DFT results

Q: What does r2SCAN meta-GGA give for LaBiO3 (11-20) (R3c)?
A: The ionization potential is 4.48 eV.

Q: What does r2SCAN meta-GGA give for ordered Mg0.8Hg0.2S (11-20) (R3m)?
A: The ionization potential is 6.02 eV.

Q: What does r2SCAN+rVV10 give for CrOF (001) (Pmmn)?
A: The ionization potential is 6.97 eV.

Task: estimate the r2SCAN+rVV10 result for the (10-12) surface of BaAgP (P63/mmc).
Answer: ionization potential 3.09 eV

Q: What does r2SCAN meta-GGA give for Ca4ZnO5 (001) (I4/m)?
A: The ionization potential is 4.35 eV.

Q: What does r2SCAN+rVV10 give for the (0001) surface of CsK2Ag3As2 (R-3m)?
A: The ionization potential is 2.36 eV.

Q: What does r2SCAN meta-GGA give for PdS2 (10-1) (C2/c)?
A: The ionization potential is 5.45 eV.

Q: What does r2SCAN meta-GGA give for hexagonal diamond Si (21-30)?
A: The ionization potential is 5.14 eV.
As measured, Si (Fd-3m) has an ionisation energy of 5.35 eV.

Task: estimate the r2SCAN+rVV10 result for CsI2F (110) (P4/mmm).
Answer: ionization potential 5.49 eV

Task: estimate the r2SCAN meta-GGA result for the (110) surface plane of Ga-jadeite (NaGaSi2O6).
Answer: ionization potential 7.93 eV

Q: What does r2SCAN meta-GGA give for the (111) surface of fluorite CdF2 (Fm-3m)?
A: The ionization potential is 8.60 eV.
As measured, CdF2 (Fm-3m) has an ionisation energy of 11.7 eV (photoemission threshold, Ar-sputtered and annealed surface, UPS).

Q: What does r2SCAN+rVV10 give for Ba4Bi3 (100) (I-43d)?
A: The ionization potential is 2.57 eV.

Task: estimate the r2SCAN meta-GGA result for NaGaTe2 (110) (I4/mcm).
Answer: ionization potential 4.03 eV

Task: estimate the r2SCAN+rVV10 result for AgGa3As2Te2 (001) (P-4m2).
Answer: ionization potential 4.49 eV

Task: estimate the r2SCAN meta-GGA result for ZnAl2GeN4 (102) (I-42m).
Answer: ionization potential 5.34 eV

Q: What does r2SCAN meta-GGA give for Gd3GaO6 (110) (Cmc2_1)?
A: The ionization potential is 5.36 eV.

Task: estimate the r2SCAN meta-GGA result for HoTa3O9 (10-2) (P2_1/m) (remark: 4f levels left out).
Answer: ionization potential 7.20 eV

Task: estimate the r2SCAN meta-GGA result for beta-YF3 (101).
Answer: ionization potential 9.18 eV

Task: estimate the r2SCAN meta-GGA result for Ag2HgGeSeS3 (010) (Pmn2_1).
Answer: ionization potential 5.49 eV

Task: estimate the r2SCAN meta-GGA result for Sr3Al3N5 (10-1) (P-1).
Answer: ionization potential 2.52 eV

Q: What does r2SCAN+rVV10 give for the (100) surface of Ag2SnTe2Se (Cmc21)?
A: The ionization potential is 5.07 eV.

Task: estimate the r2SCAN+rVV10 result for ordered Mg0.5Hg0.5Te (110) (I-42d).
Answer: ionization potential 5.61 eV

Task: estimate the r2SCAN+D4 result for ScAsTe (101) (Pnma).
Answer: ionization potential 4.40 eV

Task: estimate the r2SCAN+rVV10 result for InBrF2 (001) (C2/m).
Answer: ionization potential 8.02 eV

Task: estimate the r2SCAN meta-GGA result for the (001) surface of TiTaSbO6 (P-1).
Answer: ionization potential 6.25 eV

Q: What does r2SCAN meta-GGA give for Sn2Sb2Se5 (100) (Pnma)?
A: The ionization potential is 5.16 eV.

Task: estimate the r2SCAN meta-GGA result for Na2ZnSi2O6 (010) (C2/c).
Answer: ionization potential 5.28 eV

Q: What does r2SCAN meta-GGA give for Ba2GeTe4 (10-1) (P2_1/m)?
A: The ionization potential is 4.05 eV.

Q: What does r2SCAN meta-GGA give for BaMn2P2 (001) (I4/mmm)?
A: The ionization potential is 1.17 eV.

Task: estimate the r2SCAN meta-GGA result for Ac2Be2O5 (112) (C2/c).
Answer: ionization potential 5.15 eV

Q: What does r2SCAN meta-GGA give for the (100) surface of KMgAsO4 (Pna21)?
A: The ionization potential is 5.50 eV.

Q: What does r2SCAN meta-GGA give for the (11-20) surface of Cd4ZnS5 (R3m)?
A: The ionization potential is 6.23 eV.